Calculated properties

At the r²SCAN level, an O atom (bonded to 2 Ga and 1 Zn; 2.73 Å from the defect) at an O vacancy (charge 0; the missing O was bonded to 2 Ga and 1 Zn; nearest metals Ga at 1.3 Å, Ga at 1.3 Å, Zn at 3.0 Å, Zn at 3.0 Å and Zn at 3.5 Å) in amorphous multicomponent oxide with In, Ga and Zn cations in a mole ratio of 1:3:6 (remark: such values missed their lab check; a learned potential made the glass; includes a lasting rearrangement of the glass) shows a ¹⁷O quadrupole coupling C_Q (eQV_zz/h) of 5.61 MHz and an asymmetry η$_Q$ of the quadrupole coupling tensor of 0.42. According to detailed balance with unit sticking on optB88-vdW//rev-vdW-DF2, HCHO/RuAl(100) (Al-terminated) (remark: the same calculation in rev-vdW-DF2 missed its lab check on binding energies) has a log10 k$_{des}$(200 °C) in s⁻¹ of -3.8, a log10 k$_{des}$(300 °C) in s⁻¹ of -0.3 and a log10 k$_{des}$(400 °C) in s⁻¹ of 2.2. According to ωB97M-V//ωB97X-D3(BJ), ion-pair production in the gas phase (e + SnH$_2$(CF$_3$) → SnH(CF$_3$)⁺ + H⁻ + e) (remark: not checked against measurements) has a thermochemical onset at 0 K of 10.12 eV. According to ωB97M-V//r2SCAN+rVV10, Hf(NEt2)4 adsorbed on amorphous SiO2 with 4.1 F per nm² (not dissociated, surface concentration 0.69E14 cm-2) (remark: not checked against measurements; one small patch, and a learned potential made the glass; the surface is metastable, as it has a lower form) has an adsorbate binding energy E$_b$ (more negative = stronger binding) of -1.50 eV.